Compound & Space group & Case & Method & Remark & Energy of formation [eV] \\
\hline
zinc-blende CdS & F-43m & neutral H interstitial, 32-atom cell, S-rich & DFT (PBEsol) & - & 1.64 \\
orthorhombic monostrontium ruthenate (SrRuO3) & Cmcm, No. 63 & neutral ruthenium vacancy defect, 30-site supercell, all Δμ = 0 relative to the elemental phases & optB88-vdW & doubtful: it includes the strain energy of another functional's geometry & 2.79 \\
ZnN2H4Se & P21 & neutral Zn-on-Se antisite, 32-atom cell, from the pure elements & optB88-vdW & doubtful: it includes the strain energy of another functional's geometry & 4.46 \\
ZnSnPAs & R3m & neutral Zn-on-P antisite, 28-atom cell, from the pure elements & SevenNet-l3i5 (machine-learned potential) & - & 0.78 \\
monoclinic elemental silicon (Si) & C2/m, No. 12 & neutral single vacancy (site 2 of 4), 48-site supercell, all Δμ = 0 relative to the elemental phases & EDIP (force field) & - & 2.87 \\
fluorite-type cobalt disilicide & - & neutral silicon-on-cobalt antisite defect, 24-atom supercell, Co-rich conditions & DFT (PBEsol) & - & 3.21 \\
InGa3AlP5 & R3m & neutral P vacancy (site 3 of 5), 40-atom cell, from the pure elements & PET-OMat-S (machine-learned potential) & - & 3.62 \\
Ag2CuAl2 & Immm & neutral Cu vacancy, 35-atom cell, from the pure elements & PET-OMat-S (machine-learned potential) & - & 0.51 \\
orthorhombic InGaAlSb3 & Imm2, No. 44 & neutral antimony-on-indium antisite defect, biaxially strained by +2% in the (100) plane (tetragonal {100}), cell of 30 atoms, relative to the elemental phases & DFT (PBEsol) & doubtful & 1.33 \\
rhombohedral KRb2Au3Sb2 & R-3m, No. 166 & neutral gold vacancy defect, 32-site supercell, all Δμ = 0 relative to the elemental phases & PET-OMat-S (machine-learned potential) & - & 0.78 \\
tetragonal ordered YTiGe0.5Si0.5 & P4mm, No. 99 & neutral silicon vacancy defect, 24-site supercell, all Δμ = 0 relative to the elemental phases & DFT-LDA & - & 3.48 \\
tetragonal Na6AsPSe8 & P-4, No. 81 & neutral sodium vacancy defect (site 3 of 4), 32-site supercell, all Δμ = 0 relative to the elemental phases & PET-OMat-S (machine-learned potential) & - & 2.36 \\
tetragonal LaCuGa3 & I4mm, No. 107 & neutral gallium vacancy defect (5-fold site), 25-site supercell, all Δμ = 0 relative to the elemental phases & PET-OMAD-S (machine-learned potential) & - & 1.20 \\
rhombohedral CdPtF6 & R-3, No. 148 & neutral cadmium vacancy defect, 32-site supercell, all Δμ = 0 relative to the elemental phases & SevenNet-0+D3(BJ) (machine-learned potential) & - & 5.75 \\
hexagonal ScCu2N2I & P-6m2, No. 187 & neutral scandium vacancy defect, 24-site supercell, all Δμ = 0 relative to the elemental phases & DFT-LDA & doubtful: it includes the strain energy of another functional's geometry & 4.11 \\
orthorhombic ordered Hf1.5Ti1.5N2O3 & Amm2, No. 38 & neutral hafnium-on-titanium antisite defect (next to 3 N and 3 O), 48-site supercell, all Δμ = 0 relative to the elemental phases & SevenNet-0 (machine-learned potential) & - & -1.14 \\
monoclinic ordered Cd0.4Hg0.6Se0.4Te0.6 & Cm, No. 8 & neutral fluorine at an interstitial site, 30-site supercell, all Δμ = 0 relative to the elemental phases & SevenNet-l3i5 (machine-learned potential) & - & -2.41 \\
tetragonal Cu2CdSiSe4 & I-4, No. 82 & neutral cadmium vacancy defect, 32-site supercell, all Δμ = 0 relative to the elemental phases & PET-OMAD-S (machine-learned potential) & - & 1.36 \\
tetragonal HfNbCN & P4/mmm, No. 123 & neutral hafnium vacancy defect, biaxially strained by +1.5% in the (001) plane (ordered-cell indices), supercell of 32 atoms, chemical potentials of the pure elements & DFT (PBE) & doubtful: it includes the strain energy of another functional's geometry & 3.51 \\
rhombohedral AuCrS2 & R-3m, No. 166 & neutral chromium-on-gold antisite defect, 32-site supercell, all Δμ = 0 relative to the elemental phases & LAK & doubtful: it includes the strain energy of another functional's geometry & 0.52 \\
orthorhombic TaW & Cmmm, No. 65 & neutral nitrogen at an interstitial site, 32-atom supercell, W-rich conditions & MACE-MPA-0 (machine-learned potential) & - & -0.58 \\
PtTe & R-3m & neutral Te interstitial, 28-atom cell, Te-rich & DFT (PBE) & doubtful: it includes the strain energy of another functional's geometry & 2.12 \\
BiSbTe3 & - & neutral tellurium-on-bismuth antisite defect in a sheet, 20-site supercell, all Δμ = 0 relative to the elemental phases & DFT (PBE) & - & 1.17 \\
Pb3ZrTi2O9 & Pmm2 & neutral Pb vacancy (site 1 of 2), 30-atom cell, from the pure elements & DFT (PBE) & - & 3.99 \\
monoclinic zinc monosulfide (ZnS) & Cm, No. 8 & neutral sulfur self-interstitial, 30-atom supercell, Zn-rich conditions & DFT (PBE) & doubtful: it includes the strain energy of another functional's geometry & 4.28 \\
tetragonal Ca2ZnN2 & I4/mmm, No. 139 & neutral calcium self-interstitial, 25-site supercell, all Δμ = 0 relative to the elemental phases & SCAN & doubtful: it includes the strain energy of another functional's geometry & 2.80 \\
VTaC2 & R-3m & neutral Ta vacancy, 28-atom cell, from the pure elements & r2SCAN+rVV10 & doubtful: it includes the strain energy of another functional's geometry & 4.26 \\
trigonal InAl2P3 & P3m1, No. 156 & neutral indium self-interstitial, 24-site supercell, all Δμ = 0 relative to the elemental phases & PET-OMat-S+D3(BJ) (machine-learned potential) & - & 3.92 \\
monoclinic ordered Sn0.5Ge0.25Si0.25O2 & C2, No. 5 & neutral lithium at an interstitial site, 24-site supercell, all Δμ = 0 relative to the elemental phases & SevenNet-l3i5 (machine-learned potential) & - & -2.57 \\
GaZnAlO4 & R3m & neutral Ga-on-Al antisite, 28-atom cell, from the pure elements & DFT (PBE) & doubtful: it includes the strain energy of another functional's geometry & 2.43 \\
trigonal Hf2ZrSe3Te3 & P3m1, No. 156 & neutral tellurium vacancy defect (site 3 of 3), 36-site supercell, all Δμ = 0 relative to the elemental phases & DFT-LDA & doubtful: it includes the strain energy of another functional's geometry & 3.47 \\
trigonal HfWCN & P3m1, No. 156 & neutral carbon vacancy defect, 36-site supercell, all Δμ = 0 relative to the elemental phases & LAK & doubtful: it includes the strain energy of another functional's geometry & 2.45 \\